When the gas-phase ligand exchange RhCl3 + SiH2Cl2 → RhHCl2 + SiHCl3 is calculated with ωB97X-D3(BJ), the d(Si–H) of the reacting bond in the second reactant is 1.47 Å, the Mayer bond order of the reacting Si-H bond in the second reactant is 0.94 and the Si Hirshfeld charge (reactant 2) is 0.35 e.

When the third transition state in the aqueous cleavage of the Si-H bond of SiH(GeH3)2-H (a cluster model of SiGe) by OH⁻ with N(CH3)4⁺ (3 further explicit waters, etchant at 1 mol/L, its parts already together, associative path; at this point: H transfer) is calculated with B3LYP-D4/C-PCM, the d(Si–H) for the bond to the leaving group is 3.452 Å and the magnitude of the imaginary wavenumber is 677 cm⁻¹.

We ran B3LYP-D4/C-PCM on the first transition state in the aqueous cleavage of the Si-H bond of Si(SiH3)F2-H (a cluster model of silicon) by water (helped by H3PO4) (3 further explicit waters, etchant at 1 mol/L, associative path; at this point: Si-O forms and H transfer) and found that its d(Si–H) for the bond to the leaving group is 1.480 Å, its magnitude of the imaginary wavenumber is 508 cm⁻¹, its Si-O distance (forming bond) is 1.889 Å and its attack angle relative to the bond to the leaving group is 88 deg.